According to r²SCAN+U+rVV10, K3Na3CuBr8 (space group C2/m) has a mean Bader basin volume V_Bader of K of 21.4 Å^3, a mean Bader basin volume V_Bader of Na of 9.7 Å^3, a mean Bader basin volume V_Bader of Cu of 13.0 Å^3 and a mean Bader basin volume V_Bader of Br of 41.6 Å^3.
At the r2SCAN meta-GGA level, NaYCu2P2 (space group P-3m1) shows a mean Bader basin volume V_Bader of Na of 9.2 Å^3, a mean Bader basin volume V_Bader of Y of 14.3 Å^3, a mean Bader basin volume V_Bader of Cu of 16.4 Å^3 and a mean Bader basin volume V_Bader of P of 25.7 Å^3.
According to r2SCAN meta-GGA, CaMn2Ga9 (space group P6/mmm) has a mean Bader basin volume V_Bader of Ca of 16.0 Å^3, a mean Bader basin volume V_Bader of Mn of 12.8 Å^3 and a mean Bader basin volume V_Bader of Ga of 18.9 Å^3.
At the r²SCAN+U+rVV10 level, Fe2CrBr8 (space group Cm) shows a mean Bader basin volume V_Bader of Fe of 13.2 Å^3, a mean Bader basin volume V_Bader of Cr of 10.3 Å^3 and a mean Bader basin volume V_Bader of Br of 35.6 Å^3.
According to r²SCAN+rVV10, Hg2TeO3 (space group Pma2) has a mean Bader basin volume V_Bader of Hg of 26.2 Å^3, a mean Bader basin volume V_Bader of Te of 20.8 Å^3 and a mean Bader basin volume V_Bader of O of 14.5 Å^3.
At the r2SCAN meta-GGA level, Sc5Pt6Sn (space group Immm) shows a mean Bader basin volume V_Bader of Sc of 9.9 Å^3, a mean Bader basin volume V_Bader of Pt of 24.1 Å^3 and a mean Bader basin volume V_Bader of Sn of 18.9 Å^3.
According to r2SCAN meta-GGA, AgSeF6 (space group Fm-3m) has a mean Bader basin volume V_Bader of Ag of 17.4 Å^3, a mean Bader basin volume V_Bader of Se of 8.2 Å^3 and a mean Bader basin volume V_Bader of F of 15.7 Å^3.
According to r2SCAN meta-GGA, Gd4Al4O11 (space group P1) has a mean Bader basin volume V_Bader of Gd of 14.1 Å^3, a mean Bader basin volume V_Bader of Al of 4.9 Å^3 and a mean Bader basin volume V_Bader of O of 11.8 Å^3.